First-principles data

Q: What does LDA give for Zn-site Al in cadmium mercury zinc telluride CdHgZn2Te4 (Pmm2, no. 25) (site fraction 1/8) (remark: doubtful: it includes the strain energy of another functional's geometry)?
A: The substitution energy E_sub is 0.56 eV.